compound & symmetry & system & method & remark & result \\
\hline
Ir(CH₂CHCH₂)(CO)₃* → Ir(CH₂CHCH)(CO)₃* + H* on Ir(111) already carrying 5.6 × 10¹⁴ NH/cm² & - & in-plane cell area 1.61 nm² & rev-vdW-DF2 & this method missed its lab check on clean surfaces' barriers; a bond is so stretched that an adsorbate may be little more than its pieces; a ligand is bound by another atom than usual; the layer rearranges into a higher form than its reference, and a lower one may exist; an adsorbed state may be short-lived; the layer has a lower arrangement that the search missed; the barrier may be far too high, as the path may not begin at the reactant's lowest pose; the search may have missed a lower arrangement of the layer & activation energy from the adsorbed reactant 0.71 eV \\
Al₂O₃/GaN(0001) interface & - & Al atom (bonded to 1 H at 1.66 Å and 5 O at 1.80 to 2.01 Å; bonded to the added H; 3.6 Å into the amorphous Al2O3 from the interface at the N face (000-1) of GaN) at interstitial H (charge -1; 3.2 Å into the amorphous Al2O3 from the interface at the N face (000-1) of GaN) in a stack & PBEsol ΔSCF on HSE06 geometries & atoms' shifts narrowly missed their lab check; one small model of the interface; the glass has partly ordered; includes a wider rearrangement of the stack; the frozen core made Al's shifts 12% off in test molecules & core-level shift (CLS) of Al 2p from its mean binding energy inside the pristine (defect-free) amorphous Al₂O₃ -1.09 eV; initial-state component of the Al 2p binding-energy shift, referenced to the average peak position inside the pristine a-Al₂O₃ -0.87 eV; final-state shift ΔE_FS(Al 2p) vs. the mean line inside a-Al₂O₃ without the defect -0.22 eV \\
amorphous HfO2 with 6.7 OH per nm² & - & band of the torsion of OH bonded to Hf (one mode per cell) at the reacting site before the step O-H* + MoO2Cl2 → O-MoO2Cl* + HCl, 1.2 nm² cell & r2SCAN+rVV10 & one small patch, and a learned potential made the glass & band composition (share of the assigned motion) 79 % \\
tetragonal (P42/nmc) HfO2 with Gd on 12.5% of the cation sites and F on 6.25% of the anion sites & - & stress-free, one quasi-random Hf28Gd4O60F4 cell & r2SCAN+rVV10 & the tetragonal cell is distorted, and is tetragonal only on average & ECN of F 3.0; mean bond length at F sites 2.237 Å \\
isolated Al adatom on Nb(110) & - & - & RPBE & the same calculation in r2SCAN+rVV10 missed its lab check on metal adatoms & ΔE_ads from the free atom (negative = exothermic) -3.073 eV \\
H transfer from adsorbed N₂H₄ to the surface, leaving adsorbed NH₂NH, on Rh(211) already bearing 1.7 MeCp ligands per square nanometer & - & in-plane cell area 1.78 nm² & harmonic transition-state theory on optB88-vdW//rev-vdW-DF2 & the same calculation in rev-vdW-DF2 missed its lab check on clean surfaces' barriers; the layer has a lower arrangement that the search missed & log10 of the forward rate coefficient in s⁻¹ at 200 °C 7.7; log10 of the forward rate coefficient in s⁻¹ at 300 °C 8.7; log10 of the forward rate coefficient in s⁻¹ at 400 °C 9.4; log10 k_b (s⁻¹ per site, unit coverages) at 300 °C 3.1 \\
lanthanum-doped HfO₂ in the polar Pca2_1 phase, La on 6.25% of cation sites with compensating V_O on 1.56% of O sites & - & (001) film, in-plane biaxial strain 0%, a single quasi-random Hf₃₀La₂O₆₃ configuration & HSE06 on r2SCAN+rVV10 geometries & not checked against measurements & calculated band-gap energy (counting any defect levels) 5.05 eV \\
H-terminated Ge(111) (one H per surface Ge atom) & - & etch step (*Ge)2Ge(OH)2 + H2O(g) → (*Ge)Ge(OH)3 + *GeH (H2O breaking the Ge-Ge back bond; once the site has reacted with 1 H2O), simulation cell of 1.25 nm² & transition-state theory on HSE06-D3(BJ)//r2SCAN+rVV10 & r2SCAN+rVV10 missed its lab check on barriers & log₁₀[r(1 Torr, 25 °C)/s⁻¹] for reaction from the gas phase (r per free site) -17.6; log₁₀[r(1 Torr, 250 °C)/s⁻¹] for reaction from the gas phase (r per free site) -9.2; log₁₀[r(1 Torr, 600 °C)/s⁻¹] for reaction from the gas phase (r per free site) -4.6; log10 of the forward rate constant (s⁻¹) at 25 °C, starting from the adsorbed reactant -13.8; log10 of the forward rate constant (s⁻¹) at 250 °C, starting from the adsorbed reactant -2.6; log10 of the forward rate constant (s⁻¹) at 600 °C, starting from the adsorbed reactant 3.4 \\
amorphous SiO₂ surface with 1.4 free OH/nm² & - & etch step (*O)3SiF + HF(g) + NH3(g) → (*O)2SiF2 + *OH + NH3(g) (HF breaking the Si-O back bond, with NH3 as the proton's relay), at the Si atom initially bonded to one F (1.58 Å) and three O (1.63, 1.63, 1.65 Å), 1.65 Å bond cleaved, 1.45 nm² surface cell & HSE06-D3(BJ)//r2SCAN+rVV10 with a ωB97M-V cluster correction & r2SCAN+rVV10 missed its lab check on barriers; a barrierless path may exist; a higher saddle may lie on the way; one patch of a glass that a learned potential made; one site of one small amorphous model; the saddle covers only a later part of the step; the saddle covers only part of the step; the surface is metastable, as it has a lower form & reverse activation barrier with respect to the adsorbed final state 1.27 eV \\
Os & P6₃/mmc & vacancy-mediated Cr diffusion, substitutional on the Os site, paired with V_Os & r²SCAN & - & QTAIM (Bader) net atomic charge of Cr at the saddle point 0.92 e; magnetic moment of Cr at the transition state 1.27 Bohr magnetons; transition-state relaxation volume -3.2 Å3; d_min(Cr-Os) at the TS 2.38 Å \\
NiSi₂ & Fm3̄m & H trapped at a vacancy of Si, H coordinated by 1 Ni and 1 Si, vacancy formation energy included, H referenced to H₂ gas and removed Si to elemental Si & r²SCAN & not checked against measurements & solution energy without ZPE correction 0.75 eV; ZPE-corrected solution energy 0.80 eV \\
cubic diamond (C) & - & complex of a substitutional S impurity and a substitutional Ge impurity, charge -1, spin 1/2, about Cs symmetry, nucleus: S with 3 C at 1.71 to 1.97 Å and 1 Ge at 1.98 Å, part of the defect, 1.97 Å from the atom with the most spin & HSE06 & the isotropic part lacks core polarization & ³³S hfcc a_iso 121 MHz; anisotropic ³³S hyperfine parameter b (A∥ = a + 2b) 27.2 MHz \\
hexagonal La₂O₃ & - & N atom occupying an O lattice site, q = -1, 4-fold coordinated O site, C3v symmetry & PBEsol at r2SCAN's lattice & - & mean separation of the defect's nitrogen atom from 4 neighbouring lanthanum atoms 2.340 Å \\
a-LaAlO₃ & - & reaction La-O + H2 → La-H + H-O of one molecule with one La-O bond, lowest among the bonds of this kind examined & r2SCAN+rVV10 & barely checked against measurements; a learned potential made the glass; probably about 0.2 eV too low, to judge by coupled cluster on molecules; the search is unsure in glasses with a metal; the attacked bond doesn't fully break & energy of the transition state with respect to the separated reactants (free molecule and glass) 0.28 eV \\
amorphous mixed oxide of indium, gallium and zinc in the atomic proportions 2:1:1 & - & O atom (neighbours Ga at 1.86 Å (which has 4 O), In at 2.10 Å (5 O), Zn at 2.12 Å (4 O), In at 2.53 Å (6 O)), pristine structure from quench run 6, 1 eV line broadening, absolute energy scale set by the measured peak of ZnO & r2SCAN with half a core hole & such values missed their lab check; a learned potential made the glass & O K-edge absorption onset at a cross section of 0.25 Mb 531.45 eV; center of mass of the O K-edge XAS spectrum between 528 and 548 eV 538.80 eV; O K-edge XAS peak position (1st of 4 peaks) 534.1 eV; absorption peak position E_peak at the O K edge (peak 2 of 4) 535.7 eV; hν at O K-edge XAS peak 3 of 4 538.5 eV; O K-edge NEXAFS peak position (4th of 4) 543.1 eV \\
a-ZrSiO₄ & - & reaction Si-O + H2 → Si-H + H-O of one molecule with one Si-O bond, single site picked for low TS energy, d(Si–O) = 1.61 Å, attacked Si coordination 4 O, leaving O coordination 1 Si + 1 Zr, ∠Si–O–Zr = 126° & r2SCAN+rVV10 & a learned potential made the glass; other bonds change too; rough, as the saddle's unstable mode wasn't resolved; the attacked bond doesn't fully break & zero-point vibrational energy (ZPVE) correction to the saddle-point energy relative to the free molecule and the gas-free glass 0.21 eV \\
amorphous Ga₂O₃ & - & Ga atom (bonded to 5 O; 3.66 Å from the defect) at an O vacancy (charge +2; the missing O was bonded to 3 Ga; nearest metals Ga at 1.6 Å, Ga at 2.1 Å, Ga at 2.2 Å, Ga at 3.1 Å and Ga at 3.3 Å) & LAK on r2SCAN geometries & such values missed their lab check; a learned potential made the glass; includes a lasting rearrangement of the glass & gallium-71 quadrupolar coupling C_Q 5.4 MHz \\
C substituting for O, with H added, near the a-SiO₂/a-InGaZnO₄ interface & - & 1.2 Å into the a-SiO₂ from interface 1 & HSE06 & one site in one model; not checked against measurements & binding energy with respect to atomic H (positive = exothermic binding), q = 0 → 0 4.11 eV; binding energy with respect to atomic H (positive = exothermic binding), q = -1 → -1 4.58 eV \\
F⁻ attack on a Ge(OH)-OGeOH cluster representing GeO with Ge–O bond rupture in aqueous medium & - & with 3 extra explicit water molecules and 1 M etchant, via an associative route & r2SCAN-D4/SMD//B3LYP-D4 & this method missed its lab check; counts from a minimum that may not be reached & activation free energy at 25 °C (largest rise from the reactants or any earlier minimum, on or off the pathway) 65.4 kJ/mol; log10 k (Eyring, per bond, k in s⁻¹, 25 °C, 1 M etchant) 1.3 \\
GaN & - & complex of a P atom occupying a N lattice site and a Fe atom occupying a Ga lattice site, charge 0, spin 5/2, about C3v symmetry, nucleus: Ga with 3 N at 1.93 to 1.94 Å and 1 P at 2.22 Å, 3.69 Å from the atom with the most spin, mean of 3 alike & PBEsol on HSE06 geometries & the isotropic part lacks core polarization & isotropic hyperfine parameter a(⁶⁹Ga) 8.15 MHz; dipolar hyperfine coupling T(⁶⁹Ga) (A∥ = A_iso + 2T) 2.00 MHz \\
bare CoSi2(111), ending in a Si-Co-Si trilayer & - & C atom (in CH3In; bonded to 3 H and In) of reacted InMe3 (split into CH3In (on Co and Si), CH3 (on Co and Si) and CH3 (on Si)), coverage 0.91 per nm² & r2SCAN ΔSCF on r2SCAN+rVV10 geometries & not checked against measurements; other products may be lower & C 1s CLS (ref.: C bonded to 3 H and In in InMe3 gas, WF of adsorbate-free surface added) -0.50 eV; initial-state part of the C 1s shift (relative to C bonded to 3 H and In in gaseous InMe3, after adding the adsorbate-free surface's work function) 1.59 eV; final-state (screening) part of the C 1s shift (relative to C bonded to 3 H and In in gaseous InMe3, after adding the adsorbate-free surface's work function) -2.09 eV \\
gas-phase dissociative electron attachment e⁻ + Ti(NHMe)(NMe2)3 → Ti(NHMe)(NMe2)2 + NMe2⁻ & - & - & ωB97M-V//ωB97X-D3(BJ) & not checked against measurements & thermochemical reaction threshold ΔE(0 K) 2.75 eV \\
gas-phase ligand exchange WH2Cp2 + Al(C2H5)3 → WH(C2H5)Cp2 + AlH(C2H5)2 & - & - & r2SCAN-D4//ωB97X-D3(BJ) & not checked against measurements & Δ_rH(298 K) 64.7 kJ/mol \\
aqueous Si(OSiH₃)F₂-OSiH₃ + H₃PO₄ reaction (Si–O cleavage, SiO₂ cluster model) & - & cluster-continuum, 1 added explicit waters, etchant at 1 M, addition–elimination via an adduct & PBE0-D3(BJ)/SMD//B3LYP-D4 & this method missed its lab check; the change with temperature is unreliable & log10 k (Eyring, per bond, k in s⁻¹, 80 °C, 1 M etchant) 3.7; log10 k (Eyring, per bond, k in s⁻¹, 160 °C, 1 M etchant) 3.5 \\
In-Ga-O in the amorphous phase (In:Ga at. ratio 1:2) & - & O atom (bonded to 2 In and 2 Ga; 3.93 Å from the defect) at an O vacancy (charge +2; the missing O was bonded to 1 In and 2 Ga; nearest metals Ga at 2.1 Å, Ga at 2.4 Å, Ga at 2.8 Å, In at 3.2 Å and Ga at 3.4 Å) & HSE06 on r2SCAN geometries & such values missed their lab check; a learned potential made the glass; includes a lasting rearrangement of the glass & ¹⁷O quadrupole coupling constant (C_Q) -1.81 MHz \\
aqueous Ge(SiH₃)(OH)F-SiH₃ + HF reaction (Ge–Si cleavage, SiGe cluster model) & - & with 3 extra explicit water molecules and 1 M etchant, via an associative route & ωB97M-V/SMD//B3LYP-D4 & this method missed its lab check; ωB97M-V's barriers for Ge and SiGe are far above those from measured etch rates & gas-phase electronic energy component of the Gibbs free energy of activation at 25 °C 139.8 kJ/mol; implicit-solvent correction to the activation free energy at 25 °C -35.4 kJ/mol; ZPE contribution to ΔG‡ at 25 °C 3.7 kJ/mol; thermal enthalpy part of the Gibbs energy barrier at 25 °C 0.1 kJ/mol; entropy correction (-TΔS) to the Gibbs activation energy at 25 °C 49.8 kJ/mol \\
Al(CH₃)₂Cl* → Al(CH₃)Cl* + CH₃* step on a mixed Al/Ni-terminated NiAl(110) slab carrying 2.4 co-adsorbed acac per nm² & - & 1.64 nm² cell, acac: acetylacetonate & rev-vdW-DF2 & the saddle has no imaginary mode on a rigid slab & breaking Al-C bond distance at the TS 3.15 Å; total net Bader charge of the adsorbed species in the TS geometry -0.39 e; ZPE(TS) − ZPE(reactant state) -0.02 eV \\
Ti₃SiC₂ & P6₃/mmc & interstitial O, additional low-energy O_i geometry, neighbours Si ×3 and Ti ×2, nearest pristine-lattice Si site at 1.77 Å & r2SCAN+rVV10 on rescaled r2SCAN geometries & not checked against measurements; the lowest interstitial has a host atom off its site, which may take a high barrier to reach & relative energy above the r2SCAN lowest-energy site, where O has 6 Ti nearest neighbors and host C atoms are relaxed off their lattice sites, no ZPE 0.03 eV \\
second transition state in the aqueous cleavage of the B-O bond of B(OH)2-OSi(OH)3 (a cluster model of borosilicate glass) by H3PO4 & - & 6 further explicit waters, etchant at 1 mol/L, associative path; at this point: B-O breaks and H transfer & ωB97M-V/SMD//B3LYP-D4 & - & B-O WBO (bond to leaving group) 0.27; charge of the central B in Knizia's intrinsic atomic orbital scheme 0.90 e; leaving O atom charge (IAO) -0.84 e \\
BiSbTe₃ & P2/m & C atom occupying a Sb lattice site, atomically ordered alloy & DD-RSH-CAM & an unsure finite-size correction; spin-orbit coupling matters here, and is left out; a charge may not be stable; this method missed its lab check & ε(+/0) − E_v 0.17 eV; E_c − ε(+/0) 0.30 eV; ε(0/-) − E_v 0.31 eV; E_c − ε(0/-) 0.16 eV \\
net reaction MoBr₄(g) + 6SiH₂I₂(g) = MoSi₂(s) + SiBr₄(g) + 3SiI₄(g) + 6H₂(g) & - & - & CCSD(T) with measured sublimation enthalpies and rev-vdW-DF2's formation energy of the solid & - & ΔH_r at 298 K -5.02 eV \\
Ru(101̄0) with 9.8 O/nm² on the terrace & - & etch step *RuO + *O → RuO2(g) (the Ru is an adatom, and takes O from the terrace), surface area of 0.92 nm² per cell & transition-state theory on RPBE//r2SCAN+rVV10 & not checked against measurements; another form of the site takes a further ligand with no barrier; its electronic state is in doubt; r2SCAN+rVV10's magnetism here may be an artefact; the products lie above the transition state & log10 k for crossing the barrier at 25 °C (k in s⁻¹) 9.3; log10 k for crossing the barrier at 250 °C (k in s⁻¹) 10.9; log10 k for crossing the barrier at 600 °C (k in s⁻¹) 11.7 \\